Calculated properties

- low-density non-crystalline InGaZnO4 (mass density 5.53 g/cm³), metal with the most spin at an O vacancy holding one H (charge 0; with one electron trapped on metals): HSE06 on r²SCAN geometries (remark: not checked against measurements; a learned potential made the glass; this method's Ga and In couplings were 30 to 70% too small in two measured radicals; the isotropic part lacks core polarization; such forms are almost never the stable ones; most sites may ionize in a larger cell) isotropic ¹¹⁵In hyperfine coupling (mean over 15 sites where that is In) 4898 MHz, isotropic ¹¹⁵In hyperfine coupling (lowest of 15 sites where that is In) 2587 MHz, isotropic ¹¹⁵In hyperfine coupling (highest of 15 sites where that is In) 8928 MHz, scatter (1σ) of the isotropic ¹¹⁵In hyperfine coupling (over 15 sites where that is In) 1663 MHz, isotropic ¹¹⁵In hyperfine coupling (mean over the 5 sites where it's bonded to 3 O) 6330 MHz, isotropic ¹¹⁵In hyperfine coupling (mean over the 6 sites where it's bonded to 4 O) 4472 MHz